Calculated properties

| compound | symmetry | system | functional | remark | result |
|---|---|---|---|---|---|
| antipolar Pbca ZrO2 (001) slab in vacuum (6 cation layers) | - | indexed on a 10.1 × 5.3 × 5.1 Å cell, with 2 H2O taken up on each face per 53 Å² cell | r2SCAN on r2SCAN+rVV10 geometries | not checked against measurements; sensitive to the arrangement of H | unsigned vacuum potential jump ΔV_vac between opposite faces 0.00 eV |
| ScNiGa2 | Cmcm | r2SCAN structure, axes a < c < b | DFT-PBEsol | - | ballistic-limit conductance per cross-sectional area, current crossing the (111) plane 0.534 ×10¹⁵ S/m² |
| cobalt (0001) surface with adsorbed N(CH3)3 | - | 0.85 nm² cell | RPBE//rev-vdW-DF2 | not checked against measurements | average adsorption energy per adsorbate at a coverage of 1.2 nm⁻² (negative if bound) 0.08 eV; average adsorption energy per adsorbate at a coverage of 2.4 nm⁻² (negative if bound) 0.33 eV |
| polar orthorhombic ZrO2 (space group Pca2_1) with 12.5% of the cations replaced by V and 6.25% of the anions replaced by N | - | stress-free, one quasi-random Zr28V4O60N4 cell | DFT-r2SCAN | the polar phase is strongly distorted; a more distorted form of the stress-free polar phase is lower | mean static dielectric constant at fixed strain 29.8; low-frequency dielectric constant along [100], the long axis, at constant strain 21.9; strain-clamped static dielectric constant εbb 33.0; static dielectric constant along the polar c axis at fixed strain 34.4 |
| initially clean InP(110) with 0.7 adsorbed HBr molecules per nm² | - | reaction HBr(g) → HBr(surface, split or whole), 1.47 nm² cell | RPA@PBEsol//r2SCAN+rVV10 | r2SCAN+rVV10 missed its lab check on metals | integral reaction energy at this coverage, averaged from zero coverage -1.55 eV |
| Cu2O(100) with 5.6 bridging OH per nm² (a model of copper's native oxide) | - | reaction [C5H7O2]* + Hf(NMe2)4 → NMe2* + [C5H7O2]Hf(NMe2)3* (Hf(NMe2)4 = tetrakis(dimethylamido)hafnium) at a full inhibitor layer of acetylacetone (enol) (bound by Hacac + OH* → C5H7O2* + H2O; 2.8 per nm²), 1.43 nm² cell | optB88-vdW//r2SCAN+rVV10 | not checked against measurements; from a constrained structure, not a true saddle | transition-state energy relative to the separated reactants 1.00 eV; ΔE‡ (from the adsorbed state) 1.79 eV |
| β-silicon nitride | - | H-Al pair (H_i–Al_Si), charge -1, spin 1/2, about Cs symmetry, nucleus: Al with 4 N at 1.83 to 1.84 Å, part of the defect, 2.59 Å from the atom with the most spin | r2SCAN on HSE06 geometries | this charge is never the stable one | quadrupole coupling constant CQ(²⁷Al) 2.60 MHz; ∫(ρ↑ − ρ↓) dV over the atom's Voronoi cell -0.002 electrons |
| c-boron nitride | - | Si-on-B substitution (Si_B), in the growth that favours it most, with chemical potentials relative to the elements of 0 eV for Si and -0.4 eV for B | r2SCAN with HSE06 band edges | not checked against measurements | charge-state +1 formation energy (EF at the VB maximum) -0.45 eV; charge-state -1 formation energy (EF at the VB maximum) 11.19 eV; defect formation energy with EF halfway between the VBM and CBM 2.44 eV |
| a-InGaZnO4 | - | Zn atom (bonded to 4 O; to 5 O without the defect; 2.27 Å from the defect) at an O vacancy (charge 0; the missing O was bonded to 1 In and 2 Zn; nearest metals Zn at 1.9 Å, In at 1.9 Å, Zn at 2.3 Å, Ga at 2.8 Å and Ga at 3.0 Å) | DFT-r2SCAN | such values missed their lab check; a learned potential made the glass | ⁶⁷Zn quadrupolar coupling constant C_Q -15.0 MHz; quadrupolar asymmetry parameter ηQ 0.68 |
| thermal ALD of NiSi on Ni/Si-terminated NiSi(111) from Ni(tmeda)Cl2, then SiH3CH3 | - | doses: 10 Pa for 2 s then 100 Pa for 10 s, with 5 s purges, tmeda: tetramethylethylenediamine | a mean-field microkinetic model on optB88-vdW//rev-vdW-DF2 (worse than guessing on published processes) | this model missed its lab check; growth from the precursor alone may be false; the model has no sink for the precursor's carbon, so any that stays limits growth; some by-products' volatility is assumed; self-limited growth, off the film's composition, with solid C favoured | net GPC (Ni, 300 °C) 0.82 atoms/nm²; net GPC (Si, 300 °C) 0.19 atoms/nm² |
| gas-phase dissociative electron attachment e⁻ + phenol → C6H5O (SMILES Oc1[c]cccc1) + H⁻ | - | - | CCSD(T)//ωB97X-D3(BJ) | not checked against measurements | 0 K thermochemical limit for the reaction 4.10 eV |
| gaseous AlH2Br | - | name: bromodihydridoaluminium | ωB97M-V//ωB97X-D3(BJ) | - | energy of the relaxed cation relative to the cation at the neutral geometry -0.26 eV; ΔE for anion relaxation from the neutral equilibrium structure -0.47 eV |
| monoclinic gallium(III) oxide | - | As-on-Ga substitution (As_Ga), octahedral Ga site, charge +2, no free-carrier scattering, 1e20 defects/cm³ | r2SCAN + T-matrix and Boltzmann transport | this method missed its lab check on dopants that give free carriers; the defect's scattering is probably a little low | mean phonon-defect scattering rate at 1.5 THz (force-constant perturbation only) 0.74 ns⁻¹; mean phonon-defect scattering rate at 2 THz (force-constant perturbation only) 4.0 ns⁻¹; mean phonon-defect scattering rate at 3 THz (force-constant perturbation only) 16 ns⁻¹; mean phonon-defect scattering rate at 4 THz (force-constant perturbation only) 49 ns⁻¹; mean phonon-defect scattering rate at 6 THz (force-constant perturbation only) 63 ns⁻¹ |
| Mo on Nb's site in amorphous NbN | - | mean over sites | DFT-r2SCAN | not checked against measurements; a learned potential made the glass; the electronic state varies in some hops; sites were chosen for an easy hop of the host's atom | migration barrier into a neighboring Nb vacancy 1.39 eV; activation energy offset from niobium self-diffusion by vacancy hopping (migration energy difference minus vacancy binding energy) 0.14 eV |
| gas-phase dissociative ionization e⁻ + Si(NMe2)2 → Si(NMe2) + NMe2⁺ + 2 e⁻ | - | - | B2GP-PLYP-D3(BJ)//ωB97X-D3(BJ) | not checked against measurements; a ground state's spin is unsure; the ion is taken intact, though it has a lower isomer | 0 K thermochemical limit for the reaction 12.33 eV |
| cubic diamond (carbon) | - | Ti interstitial (Ti_i), neutral | DFT-HSE06 | from a small supercell, whose images affect the defect strongly | d(Ti–C) for the 8th–10th nearest C atoms 2.04 angstrom; Ti–C stretching force constant for the 8th to 10th nearest C atoms 16.2 eV/Å² |
| interstitial H near the interface of SiO2 on Si0.5Ge0.5(001) strained to Si | - | 5.6 Å into the amorphous SiO2 from interface 1, bonded to 1 O at charge +1, bonded to 1 Si at charge -1 | DFT-r2SCAN | one site in one model; one charge is only metastable; the same calculation in HSE06 missed its lab check | +1/0 CTL relative to the Si0.5Ge0.5 VBM 0.72 eV |
| TiAl3 | I4/mmm | B trapped at a vacancy of Al, the lowest of the inequivalent Al sites, B next to 4 Ti and 8 Al, including the vacancy's formation, B taken from B2H6 with release of H2, removed Al referred to the pure element | PBEsol on rescaled r2SCAN geometries | not checked against measurements | heat of solution without zero-point correction 1.71 eV; solution energy E_sol with r²SCAN ZPE 1.32 eV |
| a-HfO2 slab with 6.7 surface OH per nm² | - | reaction O-H* + Ru(dmbd)(CO)3 → O-Ru(CO)3(dmbd·H)* (Ru(dmbd)(CO)3 = tricarbonyl(2,3-dimethylbutadiene)ruthenium), 1.19 nm² cell | rev-vdW-DF2//r2SCAN+rVV10 | r2SCAN+rVV10 missed its lab check on barriers; a lower path may exist; one patch of a glass that a learned potential made | ΔE‡ (from the adsorbed state) 1.84 eV; transition-state energy relative to the separated reactants 0.98 eV |
| gaseous NbBr3 | - | name: niobium tribromide | ωB97M-V//ωB97X-D3(BJ) | - | proportion of Nb 4d character in the extra electron's orbital in the optimised anion structure 82 %; proportion of Br 4p character in the extra electron's orbital in the optimised anion structure 14 %; residual weight of the relaxed anion's extra-electron orbital after projecting out the occupied free-atom shells 4 %; r_rms of the extra electron's orbital in the relaxed anion 1.6 angstrom |
| gas-phase dissociative electron attachment e⁻ + Rh(C5Me5)(cod) → Rh(cod) + C5Me5⁻ | - | cod: 1,5-cyclooctadiene | PBE0-D3(BJ)//ωB97X-D3(BJ) | not checked against measurements | 0 K thermochemical limit for the reaction 2.63 eV |
| NiAl (nickel monoaluminide) | Pm-3m | N interstitial (N_i), another low site, N next to 2 Al and 4 Ni, 1.43 Å from the nearest ideal Al site | DFT-r2SCAN | - | N LVM energy (lowest of 3 modes, fixed host) 48 meV; second-lowest of the three local vibrational mode energies of N (host atoms fixed) 48 meV; highest N vibrational frequency ħω in the rigid-lattice approximation 109 meV |
| oxidation of the Ga–As bond in the GaAs cluster model Ga(OH)2(H2O)-AsH2 by H2O2 in aqueous solution | - | no further explicit waters, etchant at 1 mol/L, multistep oxidation | ωB97M-V/SMD//B3LYP-D4 | this method missed its lab check; B3LYP-D4 and ωB97M-V disagree, so the saddle may be misplaced; probably too high, as this functional overestimates saddles with a long O-O bond; the metal has fewer neighbors than in many solids, so may react far more easily than its film; the metal may hold too few waters; ωB97M-V's barriers on metals are below measured ones | overall free-energy barrier ΔG‡ (25 °C, largest climb from the reactants or any earlier minimum) 125.6 kJ/mol; log10 of the Eyring rate constant per bond (s⁻¹) at 25 °C and 1 M etchant -9.2 |
| transition state for the gas-phase silylation reaction AlH(CH3)2 + Si2Cl6 → Al(SiCl3)(CH3)2 + SiHCl3 | - | singlet path | ωB97X-D3(BJ) | - | incipient Si–H bond distance 1.53 angstrom; Mayer bond order between the bond-forming Si and H atoms 0.66 |
| gas-phase reaction TiF4(OH2) → TiF4 + H2O | - | - | r2SCAN-D4//PBE0-D3(BJ) | not checked against measurements | bond strength as the dissociation enthalpy at T = 298 K 49.4 kJ/mol |
| gas-phase dissociation PH(NHMe)2 → P(NHMe)2 + H | - | - | ωB97M-V//ωB97X-D3(BJ) | not checked against measurements | dissociation energy at 0 K 3.30 eV |
| 4H-silicon carbide | - | vacancy-O pair (V_C–O_C), in its lowest form at each charge | DD-r2SCAN | not checked against measurements | ε(+1/0) − Ev 1.93 eV; d(ET − EV)/dp, +1/0 level 5 meV/GPa; pressure coefficient of the energy separation from the (+1/0) level up to the CBM -2 meV/GPa |
| V_Si near the interface of Si0.75Ge0.25 grown pseudomorphically on Si(001) | - | 3.4 Å into the Si from interface 1, at a site bonded to 4 Si | DFT-HSE06 | one site in one model; one charge is only metastable; a nearby site is lower; a lower state of another sort isn't counted; this method missed its lab check | +1/0 CTL relative to the Si0.75Ge0.25 VBM -0.10 eV; conduction band minimum of Si0.75Ge0.25 minus the (+1/0) charge transition level 1.02 eV; trap energy ET − EV for the +1/0 transition, referenced to the Si valence band 0.16 eV; CTL (+1/0) depth below the Si CBM 0.97 eV |
| amorphous In-Ga-Zn oxide (In:Ga:Zn = 5:1:6) | - | O atom (bonded to 3 In and 1 Zn; 2.94 Å from the defect) at interstitial H (charge -1; as a hydroxyl; nearest metals Zn at 2.4 Å, Zn at 2.5 Å, In at 2.7 Å, Zn at 2.9 Å and Zn at 3.3 Å) | HSE06 on r2SCAN geometries | such values missed their lab check; a learned potential made the glass; it may ionize in a larger cell; metals trap two of the electrons, and in HSE06 such forms are almost never as stable as charge +1 | C_Q(¹⁷O) -2.56 MHz |
| bare W(110) | - | reaction HfCp(NMe2)3 → Hf(C5H5)(NMe2)2* + NMe2* (HfCp(NMe2)3 = (cyclopentadienyl)tris(dimethylamido)hafnium) at a full inhibitor layer of benzenethiol (bound by PhSH → C6H5* + S* + ½ H2; 2.0 per nm²), 1.48 nm² cell | rev-vdW-DF2//r2SCAN+rVV10 | not checked against measurements; the inhibitors move aside, over an unknown barrier | transition-state energy relative to the separated reactants 1.58 eV; ΔE‡ (from the adsorbed state) 2.47 eV; TS energy on the inhibited surface relative to that on the uninhibited surface, each at its best site 3.96 eV; energy of the adsorbed products relative to the separated reactants 0.79 eV |
| clean Au(111) | - | ordered monolayer of the thiol C18H38S (R-SH → RS* + ½ H2, R = octadecyl), 4.58 molecules per nm², 1 per cell | rev-vdW-DF2 | not checked against measurements; without the metal adatoms that real thiolates bind; without the herringbone reconstruction | monolayer formation energy per molecule from the uncoated substrate and the vapor (negative values favorable) -2.03 eV; area-normalised energy of reaction between the uncoated substrate and the vapour (negative when exothermic) -9.3 eV/nm² |
| the aqueous cleavage of the Ga-P bond of Ga(OH)2(H2O)-PH2 (a cluster model of GaP) by HCl | - | 3 further explicit waters, etchant at 1 mol/L, its parts already together, a path on which the metal first binds the new group | ωB97M-V/C-PCM//B3LYP-D4 | this method missed its lab check; the vibrations don't confirm a saddle; includes the metal's uptake of water; the metal may hold too few waters | ΔG of TS1 for Ga-Cl bond formation at 25 °C with respect to the separate reactants -28.6 kJ/mol |